HSE06 hybrid DFT gives Na24Er7GaBr48 [P-1] (remark: 4f levels left out) a calculated band-gap energy of 3.97 eV.
r2SCAN meta-GGA predicts that K2HfF6 [C2/c] has a cell volume per atom of 14.2 Å3/atom.